DFT results

Formula & Space group & System & Method & Remark & Result \\
\hline
PtPdSi & I-4m2, No. 119 & - & SevenNet-l3i5 (machine-learned potential) & doubtful & lowest zone-center optical phonon frequency (negative if imaginary) 151.7 cm⁻¹ \\
HfZrC2 & P4/mmm, No. 123 & (110) slab, thickness t = 11.6 Å & PW91 & - & E_vac − EF 4.15 eV \\